According to r²SCAN, quadruple perovskite YbCu3Mn4O12 has a ρ of 6.86 g/cc, an energy relative to competing phases of -1 meV atom⁻¹, an atomisation energy per atom of 4.90 eV per atom and a DOS at the Fermi level of 0.40 per eV per atom.
According to r²SCAN, Ag3NbTe4 (P-43m) has a ρ of 5.80 g/cc and an atomisation energy per atom of 3.32 eV per atom.